1. Nb4Ru5Co in C2/m, (110) surface, 11.9 Å film: HSE06 (remark: doubtful: it includes the strain energy of another functional's geometry) specific surface energy 3.02 J/m^2
2. ThSi2-type YSi2 in I41/amd, (110) surface, 13.8 Å film: r²SCAN electron work function 3.92 eV; vs experiment: YSi2 (phase not stated): work function 3.26 eV
3. Yb<sub>2</sub>CoNi<sub>3</sub>Si<sub>4</sub> in C222: GGA-PBEsol calculated bandgap 0.00 eV
4. Zr<sub>2</sub>AgIn in P4/mmm, neutral v<sub>Zr</sub>, 32 atoms per supercell: GGA-PBEsol DOS near E<sub>F</sub> (about ±0.4 eV) 0.825 states/eV per atom
5. ordered IrGa<sub>0.75</sub>Al<sub>0.25</sub> in P4/mmm, neutral H<sub>i</sub>, 32 atoms per supercell: r²SCAN+SOC DOS near E<sub>F</sub> (about ±0.4 eV) 0.282 states/eV per atom
6. V<sub>2</sub>W<sub>7</sub> in P-3m1, (10-10) slab, thickness t = 15.2 Å: HSEsol (remark: doubtful: it includes the strain energy of another functional's geometry) specific surface energy 4.04 J/m^2
7. double perovskite RuNiLa2O6 (010), 5.6-Å-thick slab: HSE06 (remark: doubtful: the run may have ended in a false, metastable or unconverged electronic or spin state) specific surface energy 1.28 J/m^2
8. FeSi-type PdAl, Mg<sub>Pd</sub>, 6.25% Mg substitution: r²SCAN cell length a 4.887 angstrom, mean dopant-site bond length (CN = 13) 2.839 angstrom, ΔV/V (per-atom volumes) 1.390 %
9. delafossite AgInO<sub>2</sub>, As<sub>In</sub>, 1 of 7 replaced: r²SCAN cell length a 3.274 angstrom, cell length c 18.99 angstrom, mean dopant-site bond length (CN = 6) 2.122 angstrom, ΔV/V (per-atom volumes) -0.390 %
10. La5Ni2Sb in Fmmm, Sn substituting for Sb, 1 in 4: HSE06 DOS near E<sub>F</sub> (about ±0.4 eV) 0.869 states/eV per atom
11. Ge<sub>3</sub>Si<sub>6</sub>C in Imm2, neutral C<sub>Ge</sub> (site 2 of 3), 50-atom supercell, referenced to the pure elements: LDA (remark: doubtful: it includes the strain energy of another functional's geometry) formation energy E<sub>f</sub> 1.15 eV
12. Zr3Fe2Ir in P4/mmm, (110) surface, 6.8 Å film: HISS (remark: doubtful) electron work function 4.06 eV